{"formula": "orthorhombic Zr2NiLaN4", "sg": "Cmcm", "xc": "r2SCAN meta-GGA", "C44 [GPa]": 114, "C55 [GPa]": 99.7, "C66 [GPa]": 113}